triclinic AgCrF6 [P-1, No. 2] was studied in r²SCAN+U, where its rate of change of the band gap with pressure equals -12.1 meV/GPa, its theoretical ∂Eg/∂(ln V) equals 0.35 eV, its theoretical slope of the minimum direct gap vs. ln(V/V0) equals 0.16 eV, its logarithmic volume derivative of the magnetic moment equals -0.10 and its bulk modulus equals 28.7 GPa.